First-principles data

We ran r2SCAN on Ba2Zn2Sb2O (P63/mmc) and found that its density is 5.95 g/cm³, its energy above competing phases is -58 meV/atom and its cohesive energy is 3.47 eV/atom.
When ordered Sn0.25Si0.75 (Pm-3m) is calculated with r2SCAN, the bulk modulus is 69 GPa.
When the Mn-Fe compound MnFe5 (Amm2) is calculated with Meep, on r²SCAN, the wire-grid extinction ratio at 193 nm is 8.6 dB and the wire-grid transmittance at 193 nm is 22 %.
When Zn3Te2Se (Imm2) is calculated with r2SCAN, the density is 5.53 g/cm³, the energy above competing phases is 15 meV/atom and the cohesive energy is 2.56 eV/atom.